crystal; symmetry; case; theory; remark; conduction band minimum below the vacuum level [eV]; experiment
zinc-blende cadmium oxide; -; (110) face, 10.6 Å film; DFT-LDA; -; 5.68; -
ScInN₂; P4/mmm; (110) face, 4.6 Å film; r²SCAN; -; 3.56; -
In₃PAs₂; Imm2; (010) face, 12.7 Å film; WC; -; 3.97; -
HfSSe; P3m1; nanosheet, 2 layers; PBE0@PBE; -; 4.38; -
MgTa2O6; P42/mnm; (001) surface, 18.4 Å film; GGA-PBEsol; -; 4.83; -
chalcopyrite copper gallium diselenide; -; (110) face, 5.9 Å film; MS2; -; 4.71; CuGaSe2 (I-42d): electron affinity 4 eV
CdGeN2; -; (11-20) film, about 8 Å thick (on the ordered crystal's own axes), with Hg for the outermost Cd; GGA-PBEsol; -; 5.10; -
As₄Se₃S₃; -; nanosheet; GGA-PBE; doubtful; 3.66; -
SnGe₂; Imm2; (010) face, 12.8 Å film, hydrogen-capped; GGA-PBE; -; 4.33; -
MnSb₂F₁₂; P1̄; nanosheet, 1 layer; rVV10; -; 6.63; -
CdZnSeTe; R3m; (11-20) surface, 6.3 Å film; GGA-PBE; -; 3.66; -
In₂AlP₂As; P3m1; (112̄0) face, 8.3 Å film; PW91; -; 3.83; -